First-principles data

## CuAl2 [I4/mcm], B on Cu's site
PBEsol + defect scattering theory results
remark: not checked against measurements
orientationally averaged specific residual resistivity (dilute limit): 2.81 μΩ cm per at.%

## the gas-phase dissociative electron attachment e⁻ + TaCl3(NEtMe) → TaCl3 + NEtMe⁻
B2GP-PLYP-D3(BJ)//ωB97X-D3(BJ) results
remark: not checked against measurements; a ground state's spin is unsure
thermodynamic threshold energy at 0 K: 3.42 eV

## a-Si₃N₄ with 4.3 NH₂/nm² and 4.3 NH/nm², reaction N-H* + Ta(NMe2)5 → N-Ta(NMe2)4* + HNMe2 (Ta(NMe2)5 = pentakis(dimethylamido)tantalum), 1.16 nm² cell
r2SCAN+rVV10 results
remark: not checked against measurements; its edge-sharing tetrahedra may be unusually reactive; one patch of a glass that a learned potential made; the slab has a lower form
reaction energy from the separated reactants to the adsorbed products: -1.17 eV
reaction energy from the separated reactants to the separated products: -0.52 eV
reaction energy from the separated reactants to the separated products, with the surface annealed: -0.69 eV
E_des of the gaseous product: 0.65 eV

## gas-phase reaction TiEt4 + HF → TiEt3F + C2H6
transition-state theory on ωB97M(2)//ωB97M-V results
remark: not checked against measurements; the reactants first form a complex; the barrier from the reactants' complex may be much higher
base-10 logarithm of the per-molecule reaction rate in s⁻¹ at 200 °C and p(co-reactant) = 100 Pa: 3.0
base-10 logarithm of the per-molecule reaction rate in s⁻¹ at 300 °C and p(co-reactant) = 100 Pa: 2.8
base-10 logarithm of the per-molecule reaction rate in s⁻¹ at 400 °C and p(co-reactant) = 100 Pa: 2.7

## hydroxylated (1̄11) face of monoclinic-phase HfO₂ bearing 2.3 terminal and 2.3 bridging OH groups per square nanometer, surface Hf atom (bonded to 6 O, and to N of the adsorbate; 1.6 Å below the adsorbate-free surface's top heavy atom) beside the adsorbed product of the step (O)2Hf(NMe2)2* + H2O → (O)2Hf(NMe2)(OH)* + HNMe2 (earlier: Hf(NMe2)4 binds at O-H and loses NMe2 as HNMe2, then the grafted group loses NMe2 as HNMe2 to another O-H), coverage 0.76 per nm²
HSE06 ΔSCF on r2SCAN+rVV10 geometries results
remark: its lab check passed, but had no case like this; its calibration, in a metal, may not carry over; the product may have lower forms; less sure for a transition metal in a compound
Hf 4f7/2 BE (vs. E_vac of the adsorbate-free surface, one-point calibration to experiment): 21.40 eV

## Ga₂O₃ with an amorphous structure, O atom (bonded to 3 Ga; 3.06 Å from the defect) at interstitial H (charge -1; as H on metal; nearest metals Ga at 1.5 Å, Ga at 1.9 Å, Ga at 2.9 Å, Ga at 3.2 Å and Ga at 3.3 Å)
r2SCAN results
remark: not checked against measurements; a learned potential made the glass; usually not the lowest form at this charge; without the cell's charged background, about 0.2 eV higher per unit of positive charge; with the core hole its sign may differ
initial-state ΔBE(O 1s) vs. the O mean in the defect-free film: 0.20 eV
defect-induced initial-state shift in the O 1s binding energy of the same atom: 0.12 eV

## electron-attachment-induced fragmentation of vapor-phase PtF₂ into PtF⁻ and neutral F
r2SCAN-D4//ωB97X-D3(BJ) results
remark: not checked against measurements
thermodynamic threshold energy at 0 K: 2.57 eV

## an O vacancy near the interface of amorphous Al2O3 on amorphous InGaZn4O7, 0.2 Å into the amorphous InGaZn4O7 from interface 2, at a site bonded to 1 Al + 1 In + 1 Zn
r2SCAN results
remark: one site in one model; one charge is only metastable; the glass itself may hold the carrier; the same calculation in HSE06 missed its lab check
E(+1/0) − EV, with EV of amorphous InGaZn₄O₇: 1.37 eV